First-principles data

1. ThCr2Si2-type BaPd2As2 in I4/mmm, (100) surface, 4.5 Å film: PW91 work function 3.15 eV
2. NiSi, (001) slab, ca. 9 Å thick, outermost nickel exchanged for iridium: DFT-PBE work function 4.80 eV
3. NbP in P-6m2, (11-20) surface plane, film thickness 10.0 Å: DFT-PBEsol work function 3.94 eV
4. HfC, (001) slab, ca. 12 Å thick, outermost hafnium exchanged for niobium: DFT-PBEsol work function 3.82 eV
5. Ru, (111) film, about 11 Å thick, with Cu for the outermost Ru: DFT-PBE work function 4.73 eV
6. Ti2SiGe in C2/m, (100) surface plane, film thickness 6.5 Å: DFT (LDA) work function 3.90 eV
7. IrO2, sheet: DFT (LDA) work function 6.68 eV
8. L10 MnGa in P4/mmm, (110) surface, 11.5 Å film: DFT-PBEsol work function 4.47 eV
9. pyrite-type PtSb2 in Pa-3, (111) surface, 3.7 Å film: DFT-r2SCAN work function 4.33 eV
10. fcc La in Fm-3m, (001) surface, 5.1 Å film: DFT (LDA) work function 2.97 eV; vs measured: La (phase not stated): work function 3.3 eV (thermionic)
11. rock-salt InN in Fm-3m, (110) surface, 6.6 Å film: DFT-PBEsol work function 4.57 eV
12. TaNbN2 in P-6m2, (11-20) surface plane, film thickness 5.8 Å: DFT-r2SCAN work function 4.32 eV
13. VCo2NiSi2 in P2_1/m, (010) surface plane, film thickness 7.1 Å: DFT-PBEsol work function 4.87 eV
14. ε-Ag3Sn in Pmmn, (100) surface, 7.3 Å film: r2SCAN+D3(BJ)+SOC work function 4.40 eV
15. CoNiAl2 in P4/mmm, (110) surface plane, film thickness 7.9 Å: DFT (LDA) work function 5.03 eV
16. Pt2Rh, (0001) slab, t_film ≈ 14 Å, surface ∥ parent {111}_cubic, outermost Pt → Ni: DFT-PBE (remark: doubtful) work function 4.58 eV
17. TaNb, (100) slab, t_film ≈ 10 Å, surface ∥ parent {100}_cubic: DFT-PBEsol work function 3.72 eV
18. trigonal Te in P3_121, (0001) surface plane, film thickness 4.0 Å: DFT-r2SCAN work function 4.26 eV; vs measured: Te (hexagonal, P3121): work function 4.95 eV
19. Ge3C in P6_3mc, (10-10) surface plane, film thickness 6.2 Å: DFT-PBEsol work function 4.63 eV
20. MnNiTe2 in P-3m1, (10-10) surface, 10.4 Å film: DFT-PBEsol work function 4.64 eV
21. PtCuAl4 in Cmme, (110) surface plane, film thickness 8.9 Å: DFT-PBEsol work function 4.53 eV
22. HfZrN2 in C2/m, (010) surface, 4.8 Å film: PW91 work function 3.03 eV
23. rock salt YSb in Fm-3m, (001) surface plane, film thickness 18.4 Å: DFT-PBEsol work function 4.25 eV
24. TaIrSi in Pnma, (010) surface plane, film thickness 5.7 Å: DFT-PBEsol work function 4.80 eV
25. WMoTe4 in Pmn21, sheet, 2 layers: PBE+D3(BJ) work function 4.39 eV
26. 2H-AgCoO2 in P63/mmc, (11-20) surface, 7.1 Å film: DFT-PBEsol work function 4.52 eV
27. rutile-type RhO2, (100) surface plane, film thickness 11.2 Å: DFT (LDA) work function 6.78 eV
28. WP in I4_1md, (110) surface plane, film thickness 4.5 Å: DFT-PBEsol work function 4.93 eV
29. PtNiGe in Pmmn, (100) surface plane, film thickness 7.0 Å: DFT-r2SCAN work function 4.85 eV
30. CsMoFeP2 in I-4m2, (100) surface plane, film thickness 5.9 Å: DFT-PBE work function 3.25 eV
31. TiAu2 in I4/mmm, (001) surface plane, film thickness 12.7 Å: DFT-PBEsol work function 5.24 eV
32. Ag, (001) slab, ca. 8 Å thick, outermost silver exchanged for platinum: DFT (LDA) work function 6.07 eV